cubic BaCaTiSnO6 in F-43m by PBEsol (remark: doubtful: the cell and its end members may not have kept one structure) => mixing energy relative to Ba2TiSnO6 and Ca2TiSnO6 in the Fm-3m structure 11.11 meV per atom